First-principles data

Sr2AgO2I [R-3m]; SevenNet-l3i5+D3(BJ) (machine-learned potential); atomic volume: 24.6 Å³/atom
Pt2Si3 [P6_3/mmc], under 12 GPa; r²SCAN; atomic volume: 15.0 Å³/atom
MgY2Se4 [Ama2]; PET-MAD-S 1.6+D3(BJ) (machine-learned potential); total energy with respect to the I-4-ordered phase: 16.33 meV atom⁻¹
Ca3Sc2O6 [I4/mmm]; PBEsol; atomic volume: 13.6 Å³/atom
ZnTiN2 [I4_1/amd]; PET-MAD-S 1.6 (machine-learned potential); atomic volume: 9.8 Å³/atom
MgSnCl6 [R-3]; PBEsol+D3; lowest Γ-point phonon frequency excluding acoustic modes (imaginary reported as negative): 88.70 cm-1
HgSnBi2 [Pm-3m]; PET-OMat-S (machine-learned potential); formation energy: 0.12 eV atom⁻¹
YRh2P2 [P4/nmm]; SCAN (remark: doubtful: it includes the strain energy of another functional's geometry); formation energy: -1.22 eV atom⁻¹
Ga3AlSb4 [Cm]; SevenNet-0+D3(BJ) (machine-learned potential); atomic volume: 28.9 Å³/atom
Mg3Hg4Se7 [R3m], R3m-type order, 43% pairs of dissimilar atoms; PBEsol; atomic volume: 27.7 Å³/atom
TiCo2Al2 [R3m]; PBEsol; magnetic moment per atom: 0.23 μB/atom
wurtzite MgS, from an initial WZ structure; HSE06 (remark: doubtful: it includes the strain energy of another functional's geometry); relative energy E_rel (reference: P3m1 structure): -6.98 meV atom⁻¹
BaRu2SnO6 [P4/mmm]; r²SCAN; DOS within ~0.2 eV of EF: 0.284 states/eV per atom; spin polarisation of the electronic states near the Fermi level: -43.46 %; maximum site-projected spin moment: 1.474 Bohr magnetons
ordered Sn0.25Si0.75S2 [C2], fixed SnSi3Se8 cell; PBE0; calculated minimum direct band gap: 4.248 eV
V3Se2Te4 [P3m1]; HSE06+D3(BJ); magnetic moment per atom: 0.34 μB/atom
Ga4Al3P3Sb4 [R3m], -1.6% equibiaxial strain in (0001); HSE06; calculated Eg: 0.16 eV